{"formula": "zinc-blende GaSb", "sg": "F-43m", "case": "B on Ga's site next to a vacancy of Ga, in the lowest form on its migration path", "xc": "r2SCAN", "remark": "not checked against measurements", "charge-state -3 relaxation volume, Fermi level pinned to the valence band edge [Å3]": -43.6, "relaxation volume in charge state -3 with the Fermi level at the conduction band minimum [Å3]": -111.4}
{"formula": "W atom dissolved interstitially in amorphous Ru50Ti50", "case": "relaxation started from the biggest holes in the network, averaged over sites", "xc": "r2SCAN", "remark": "not checked against measurements; a learned potential made the glass", "solution energy relative to bulk W [eV]": 1.09, "saddle-point solution energy of the lowest-barrier hop vs. bulk W [eV]": 2.13}